B2 ZrRu | PBEsol | density of states within about 0.2 eV of the Fermi level 0.298 states/eV per atom | shear modulus (Hill average) 86.22 GPa | Young's modulus (Hill average) 226.4 GPa | elastic constant C11 361.7 GPa | elastic constant C12 121.7 GPa | elastic constant C44 68.93 GPa
cubic intermetallic NiCu2Al in F-43m, external pressure of 1.5 GPa | PBE | density of states within about 0.2 eV of the Fermi level 0.396 states/eV per atom | mean Fermi velocity 8.141 10⁵ m/s